{"formula": "zirconium silicate", "sg": "F-43m, cubic", "case": "neutral Si monovacancy (V_Si), calculated in a cell of 24 atoms", "xc": "GGA-PBEsol", "net spin magnetisation per cell [Bohr magnetons]": 2, "maximum atom-resolved spin moment [Bohr magnetons]": 0.529}
{"formula": "sodium peroxide", "sg": "P31m, trigonal", "case": "N dopant on an O site (N_O) (site 1 of 2), site fraction 1/18", "xc": "GGA-PBEsol", "net spin magnetisation per cell [Bohr magnetons]": 1, "maximum atom-resolved spin moment [Bohr magnetons]": 0.328}
{"formula": "tetragonal bismuth oxybromide", "sg": "P4/nmm, tetragonal", "case": "neutral Br monovacancy (V_Br), calculated in a cell of 24 atoms", "xc": "rVV10", "remark": "doubtful: the moment doesn't fit the electron count, so bands are partly filled on this k-mesh", "net spin magnetisation per cell [Bohr magnetons]": 0.629, "maximum atom-resolved spin moment [Bohr magnetons]": 0.018}
{"formula": "LaOH", "sg": "P4/nmm, tetragonal", "case": "N dopant on an O site (N_O), x_N = 12.5%", "xc": "GGA-PBE", "net spin magnetisation per cell [Bohr magnetons]": 1, "maximum atom-resolved spin moment [Bohr magnetons]": 0.414}
{"formula": "YAlO3", "sg": "R32", "case": "neutral Y vacancy, 40-atom cell", "xc": "LDA", "net spin magnetisation per cell [Bohr magnetons]": 3, "maximum atom-resolved spin moment [Bohr magnetons]": 0.443}
{"formula": "CdSeO3", "sg": "Pnma", "case": "Sb substituting for Se, 25% Sb", "xc": "PBE+D3(BJ)", "net spin magnetisation per cell [Bohr magnetons]": 1, "maximum atom-resolved spin moment [Bohr magnetons]": 0.415}
{"formula": "scandium indium aluminum oxide (ScIn2AlO6)", "sg": "R3, rhombohedral", "case": "Zn dopant on an In site (Zn_In) (site 2 of 2), x_Zn = 12.5%", "xc": "GGA-PBEsol", "remark": "doubtful", "net spin magnetisation per cell [Bohr magnetons]": 0.941}
{"formula": "scheelite-type silver perrhenate", "case": "neutral Ag monovacancy (V_Ag), calculated in a cell of 24 atoms", "xc": "LAK", "net spin magnetisation per cell [Bohr magnetons]": 1, "maximum atom-resolved spin moment [Bohr magnetons]": 0.236}
{"formula": "GeSiO4", "sg": "Cmmm, orthorhombic", "case": "N dopant on an O site (N_O) (next to 2 Ge and 1 Si), site fraction 1/16", "xc": "r²SCAN", "net spin magnetisation per cell [Bohr magnetons]": 1, "maximum atom-resolved spin moment [Bohr magnetons]": 0.612}
{"formula": "SnSSe", "sg": "P-3m1, trigonal", "case": "Ta dopant on a Sn site (Ta_Sn), x_Ta = 25%", "xc": "B3LYP", "remark": "doubtful", "net spin magnetisation per cell [Bohr magnetons]": 0.375, "maximum atom-resolved spin moment [Bohr magnetons]": 0.294}
{"formula": "TiZrS4", "sg": "P3m1", "case": "neutral Ti vacancy, 24-atom cell", "xc": "LDA", "remark": "doubtful", "net spin magnetisation per cell [Bohr magnetons]": 0.297, "maximum atom-resolved spin moment [Bohr magnetons]": 0.035}
{"formula": "strontium beryllium oxide (SrBe3O4)", "sg": "P-62c, hexagonal", "case": "K dopant on a Sr site (K_Sr), site fraction 1/6", "xc": "GGA-PBE", "remark": "doubtful: the moment doesn't fit the electron count, so bands are partly filled on this k-mesh", "net spin magnetisation per cell [Bohr magnetons]": 0.851, "maximum atom-resolved spin moment [Bohr magnetons]": 0.086}